Compound	Symmetry	Case	Functional	Remark	Result
a-Ga2O3	-	O atom (neighbours Ga at 1.86 Å (which has 4 O), Ga at 1.91 Å (4 O), Ga at 2.03 Å (5 O); 3.89 Å from the defect) at interstitial H (charge -1; as H on metal; nearest metals Ga at 1.6 Å, Ga at 1.9 Å, Ga at 2.8 Å, Ga at 2.9 Å and Ga at 2.9 Å)	LAK on r2SCAN geometries	such values missed their lab check; a learned potential made the glass; usually not the lowest form at this charge	electric quadrupole coupling constant C_Q of the O-17 nucleus 5.32 MHz; electric-field-gradient (EFG) asymmetry η 0.64
Co-doped (11-21)[1-100] symmetric tilt grain boundary in hcp Ru	-	substituting for Ru, 4.77 solute atoms per nm²	r2SCAN + Landauer transport	this method missed its lab check on pure metals' clean boundaries; what a magnetic solute adds depends strongly on the functional; the functionals differ on the solute's moment; may not be converged	impurity-induced excess boundary resistance (resistance × area) 0.052 fΩ m²; AR 0.448 fΩ m²; mean electron reflectivity 41.3 %; Landauer conductance per unit cross-sectional area 0.9226 ×10¹⁵ S/m²
OsAl	Pm-3m, cubic	-	r2SCAN + spin-orbit coupling	not checked against measurements	resistivity–mean free path product, constant-λ approximation 6.09 ×10⁻¹⁶ Ω m²
rutile TiO2 with 1 Zr for Ti in 8 formula units	-	(110) film at +2% biaxial strain, space group Cm, the ideal rutile cell's axes a ≤ b, single domain at 0 K and fixed strain	DFT-PBEsol	the same calculation in r2SCAN+rVV10 missed its lab check; functionals disagree on how polar it is; for one orientation of the dopants; the cell is polar, so this may be a frozen ferroelectric's response; undoped rutile TiO2 comes out much too soft	lowest principal static dielectric constant 88.8; middle principal value of the diagonalised static permittivity tensor 99.9; largest principal component of the total (electronic + ionic) static dielectric tensor 289
FeB-type HfSi	Pnma	r2SCAN structure, axes b < c < a	PBEsol + Boltzmann transport with a constant mean free path	not checked against measurements	transverse orbital magnetoresistance Δρ/ρ at Bλ = 100 T nm (averaged over three axes) 4.2 %; transverse orbital magnetoresistance Δρ/ρ at Bλ = 1000 T nm (averaged over three axes) 130 %; ordinary (orbital) longitudinal magnetoresistance averaged over three axes at a field–mean-free-path product of 100 T nm 1.8 %; ordinary (orbital) longitudinal magnetoresistance averaged over three axes at a field–mean-free-path product of 1000 T nm 35 %
the second intermediate in the aqueous cleavage of the Zr-O bond of Zr(OH)3-OSi(OH)3 (a cluster model of a silicate of Zr) by HF with H3O⁺	-	3 further explicit waters, etchant at 1 mol/L, its parts already together, a path on which the metal first binds the new group; at this point: with the bond whole and a new group other than water on the metal	B3LYP-D4/C-PCM	-	Zr-O bond distance (bond to the leaving group) 2.306 Å; Zr–F bond distance (new bond) 1.978 Å; angle θ between the newly formed bond and the bond to the leaving group (LG) 89 degrees
reaction RhCp(CO)2(g) + 19/4 H2O2(g) → Rh(s) + 3/4 CpH(g) + 13/4 CO2(g) + 5 H2O(g)	-	-	ωB97M-V with measured sublimation enthalpies	this method missed its lab check	reaction enthalpy at 298 K -16.67 eV
substitutional hydrogen on an oxygen site, H_O, in amorphous indium gallium zinc oxide (In:Ga:Zn = 10:1:1)	-	charge +1, with H bonded to Ga at 1.79 Å, Zn at 2.03 Å, In at 2.20 Å, and 2.51 Å from the nearest O	DFT-r2SCAN	a learned potential made the glass; this method's wavenumbers just missed their lab check	highest harmonic wavenumber of H 1176 cm-1; net charge on H by Bader partitioning -0.50 e
a-InGaZnO4	-	Ga atom (bonded to 4 O; 2.86 Å from the defect) at an O vacancy holding two H (charge +2; as one H on metal and a hydroxyl; the missing O was bonded to 3 In; nearest metals In at 2.0 Å, In at 2.1 Å, In at 2.3 Å, Zn at 3.1 Å and In at 3.2 Å)	LAK on r2SCAN geometries	such values missed their lab check; a learned potential made the glass	quadrupole interaction constant C_Q of the ⁷¹Ga nucleus -18.8 MHz
one extra H2O molecule (intact or dissociated into two OH groups) in amorphous In-Ga-Zn-O (In:Ga:Zn = 3:2:1)	-	at a site beside a void where it rests at charge 0 as two hydroxyls, with O bonded to Ga at 1.88 Å, In at 2.24 Å, and O bonded to Ga at 1.98 Å, In at 2.19 Å, In at 2.37 Å	DD-PBE0	a learned potential made the glass; not checked against measurements, and a related check on crystals missed; one site in one model	energy of two hydroxyls relative to the intact molecule -0.84 eV
Si–N bond rupture in the Si(OSiH3)2(OH)-NHSiH3 cluster model of silicon oxynitride on reaction with H2O in aqueous medium	-	3 further explicit waters, in pure water, associative path	PBE0-D3(BJ)/SMD//B3LYP-D4	this method missed its lab check; the change with temperature is unreliable; ωB97M-V's Si-N barriers are far below those from measured etch rates	common logarithm of the transition-state theory (TST) rate per bond per second in pure water at 80 °C -0.1; common logarithm of the transition-state theory (TST) rate per bond per second in pure water at 160 °C 0.3
H-terminated Si(100)-(2×1), one H per dimer atom	-	etch step (*Si)SiF3 → *SiF + SiF2(g) (SiF2 leaving; once the site has reacted with 2 HF), 1.18 nm² cell	rev-vdW-DF2//r2SCAN+rVV10	not checked against measurements	ΔE_rxn (to adsorbed products) 1.52 eV
polar orthorhombic (Pca21) Hf0.75Zr0.25O2 with La on 12.5% of the cation sites and compensating vacancies on 3.12% of the O sites	-	stress-free, one quasi-random Hf21Zr7La4O62 cell, single domain, axis 1 the long one and 3 along the polarization as counted from fluorite	DFT-PBEsol	not checked against measurements; functionals disagree widely	piezoelectric constant e33 -0.51 C/m²
gaseous VI	-	-	r2SCAN-D4//PBE0-D3(BJ)	-	energy of the broken-symmetry triplet relative to the quintet 85.3 kJ/mol
O atom loss from gaseous TiO(OH) to form Ti(OH)	-	-	B2GP-PLYP-D3(BJ)//ωB97X-D3(BJ)	not checked against measurements; a ground state's spin is unsure	ΔE_diss(0 K) 7.06 eV
zinc blende BAs	-	point defect Sn_B, charge +1, no free-carrier scattering, 1e20 defects/cm³	PBEsol (partly with r2SCAN force constants) + T-matrix and Boltzmann transport	the same calculation in r2SCAN missed its lab check on dopants that give free carriers; from a small supercell, whose images affect the defect strongly	mean defect-induced phonon scattering rate at 1.5 THz 1.1 ns⁻¹; mean defect-induced phonon scattering rate at 2 THz 7.1 ns⁻¹; mean defect-induced phonon scattering rate at 3 THz 250 ns⁻¹; mean defect-induced phonon scattering rate at 4 THz 65 ns⁻¹; mean defect-induced phonon scattering rate at 6 THz 54 ns⁻¹; mean defect-induced phonon scattering rate at 8 THz 38 ns⁻¹